CaFe4Sb12 [Im-3]
functional: B3LYP
remark: perhaps far from converged in the k-mesh
Debye temperature: 284 K

orthorhombic gadolinium manganite
functional: r2SCANh
Debye temperature: 481 K
measured: Debye temperature 474 K (calorimetric, approximate, from low-temperature specific heat)